Calculated properties

MoSe2 [P21/m] / r²SCAN+D3(BJ) (remark: doubtful: the average over energy may be far from the value at the Fermi level itself, and can even change the other way) / D(E) averaged from about 0.2 eV below to about 0.2 eV above E_F 0.180 states/eV per atom
PbCdS2 [P4/mmm] / r2SCAN meta-GGA / lattice parameter a 4.055 Å / unit-cell edge length c 5.727 Å / density 6.764 g cm⁻³ / average nearest-neighbour interatomic distance 2.864 Å